compound  case  functional  remark  result
amorphous SiO2 with 4.1 OH per nm²  N atom (in C4H12N2Sn; bonded to 2 C and Sn) of the adsorbed product of the step O-H* + O-Sn(NMe2)3* → (O)2Sn(NMe2)2* + HNMe2 (earlier: Sn(NMe2)4 binds at O-H and loses NMe2 as HNMe2), coverage 0.69 per nm²  HSE06 ΔSCF on r2SCAN+rVV10 geometries  its lab check passed, but had no case like this; one small patch, and a learned potential made the glass; the surface is metastable, as it has a lower form; the product may have lower forms  N 1s XPS peak position on a binding-energy scale zeroed at the adsorbate-free surface's vacuum level and calibrated with one measured line 404.41 eV
β-Si3N4(0001) with 6.0 NH2 and 6.0 NH per nm²  N atom (in F4H3MoN2; bonded to H, N and Mo) of the adsorbed product of the step N-MoF5* + N2H4 → N-MoF4(NHNH2)* + HF (earlier: MoF6 binds at N-H and loses F as HF), coverage 0.67 per nm²  r2SCAN ΔSCF on r2SCAN+rVV10 geometries  its lab check passed, but had no case like this; the product may have lower forms; less sure, as electrons probably drifted into a level that the hole pulls down  N 1s XPS peak position on a binding-energy scale zeroed at the adsorbate-free surface's vacuum level and calibrated with one measured line 403.04 eV; N 1s relative binding energy (substrate line set to zero) 2.62 eV; N 1s XPS shift due to final-state effects, measured from the substrate's own peak 0.00 eV
bare (100) face of TiN  N atom (bonded to 2 C and Ta, and to Ti of the surface; one of 3 alike) of intact adsorbed Ta(NMe2)5, areal coverage of 0.86 per square nanometer  PBEsol ΔSCF on r2SCAN+rVV10 geometries  its lab check passed, but had no case like this  nitrogen 1s electron binding energy below the Fermi level after calibration against a single experimental peak 398.98 eV; N 1s relative binding energy (substrate line set to zero) 1.55 eV
Ru(0001), with a full layer of H in fcc hollows  N atom (in C10H31N5Ta, which has no bond to the surface; bonded to 2 C and Ta; N-C 1.45 Å, N-Ta 1.99 Å; one of 3 alike) of reacted Ta(NMe2)5 (turned into C10H31N5Ta (with H from the slab, with no bond to the surface)), coverage 0.99 per nm²  PBEsol ΔSCF on r2SCAN+rVV10 geometries  its lab check passed, but had no case like this; other products may be lower; the hole is probably overscreened in this small cell; a charge-transfer final state, so the main line may lie higher  nitrogen 1s electron binding energy below the Fermi level after calibration against a single experimental peak 400.06 eV
hydroxylated monoclinic HfO2(001) surface (7.6 bridging OH/nm²)  N atom (in C8H25HfN4; bonded to 2 C and Hf; one of 2 alike) of reacted Hf(NMe2)4 (turned into C8H25HfN4 (with H from the slab, on Hf and O)), areal coverage of 0.95 per square nanometer  r2SCAN ΔSCF on r2SCAN+rVV10 geometries  its lab check passed, but had no case like this; other products may be lower  N 1s XPS peak position on a binding-energy scale zeroed at the adsorbate-free surface's vacuum level and calibrated with one measured line 402.80 eV
amorphous Al2O3 with 7.2 OH groups/nm²  N atom (bonded to 3 H, and to Al of the surface) of intact adsorbed NH3, areal coverage of 0.90 per square nanometer  PBEsol ΔSCF on r2SCAN+rVV10 geometries  one small patch, and a learned potential made the glass; the surface is metastable, as it has a lower form  N 1s XPS peak position on a binding-energy scale zeroed at the adsorbate-free surface's vacuum level and calibrated with one measured line 406.61 eV